First-principles data

| formula | system | method | remark | result |
|---|---|---|---|---|
| clean In-adatom InN(0001)-(2×2) surface | neutral Y atom on In's site, lateral cell area of 1.30 nm² | r2SCAN+rVV10 | - | Bader charge of the Y atom (in an adatom's place) 1.46 e; Bader charge of the Y atom (in the top atomic layer (a site that bears an adatom)) 1.93 e; Bader charge of the Y atom (in the top atomic layer (a threefold site)) 1.98 e; Bader charge of the Y atom (in the third atomic layer) 2.00 e |
| GaN(000-1) with adsorbed H | neutral Y atom on Ga's site, θ(H) = 3/4, in-plane cell area 1.05 nm² | r2SCAN+rVV10 | includes a rearrangement of the surface | Bader charge of the Y atom (in the fourth atomic layer) 2.00 e |